Calculated properties

crystal & functional & conduction band discontinuity ΔEc (positive if higher in the second layer) [eV] & valence band discontinuity ΔEv (positive if higher in the first layer) [eV] & calculated band gap Eg of the first layer [eV] & calculated band gap Eg of the second layer [eV] \\
\hline
Hg0.125Zn0.875S/Zn0.875Mg0.125S on Zn0.875Mg0.125S(001) & HSE06 with spin–orbit coupling & 0.431 & 0.270 & 2.77 & 3.47 \\